Simulation summary

- monoclinic zirconia, La-on-Zr substitution next to a vacancy on the O sublattice, charge +2, spin 1/2, on the O site with 3 Zr at a mean 2.09 Å, about C1 symmetry, nucleus: Zr with 7 O at 2.04 to 2.25 Å, 2.21 Å from the atom with the most spin: HSE06 (remark: the isotropic part is numerically unsure by about 3 MHz; the isotropic part lacks core polarization) ⁹¹Zr isotropic hyperfine coupling constant 8.83 MHz